DFT results

| Compound | Space group | Theory | Remark | Alloy formation enthalpy from the I41/a parent compounds CaMoO₄ and PbMoO₄ [meV per atom] |
|---|---|---|---|---|
| CaPbMo₂O₈ | I4̄, no. 82 | AM05 | doubtful: it includes the strain energy of another functional's geometry | 8.908 |